Simulation summary

Q: What does GGA-PBEsol give for a (010) slab of Al2Ru3Nb (space group Cmmm) (t_film = 6.4 Å)?
A: The WF is 4.69 eV.